According to r²SCAN+rVV10, Al2SnGeS6 [Fdd2] has a net spin moment of 0.00 μB per atom.

According to DFT (r2SCAN), NaGeTaO5 [C2/c, #15] has a net spin moment of 0.00 μB per atom.